DFT (r2SCAN) run on N in Ag at 650 K finished: intergranular segregation free energy = -0.231 eV, segregation energy at the most favorable site = -0.578 eV, change in crystal volume due to one solute atom = 11.4 Å^3
DFT (r2SCAN) run on S in Cu at 700 K finished: intergranular segregation free energy = -0.949 eV, segregation energy at the most favorable site = -1.27 eV, change in crystal volume due to one solute atom = 3.91 Å^3
DFT (r2SCAN) run on Ni host with Pb solute at T = 600 K finished: intergranular segregation free energy = -1.08 eV, segregation energy at the most favorable site = -1.44 eV, change in crystal volume due to one solute atom = 11.8 Å^3
DFT (r2SCAN) run on B in Ni at 600 K finished: intergranular segregation free energy = -1.61 eV, segregation energy at the most favorable site = -1.83 eV, change in crystal volume due to one solute atom = 8.06 Å^3
DFT (r2SCAN) run on Cu host with Ge solute at T = 500 K finished: intergranular segregation free energy = -0.398 eV, segregation energy at the most favorable site = -0.565 eV, change in crystal volume due to one solute atom = 3.68 Å^3
DFT (r2SCAN) run on Mn in Cu at 650 K finished: intergranular segregation free energy = -0.235 eV, segregation energy at the most favorable site = -0.346 eV, change in crystal volume due to one solute atom = 3.48 Å^3
DFT (r2SCAN) run on Cu host with Zn solute at T = 500 K finished: intergranular segregation free energy = -0.127 eV, segregation energy at the most favorable site = -0.183 eV, change in crystal volume due to one solute atom = 1.91 Å^3
DFT (r2SCAN) run on Ga in Pt at 600 K finished: intergranular segregation free energy = -0.120 eV, segregation energy at the most favorable site = -0.536 eV, change in crystal volume due to one solute atom = -1.34 Å^3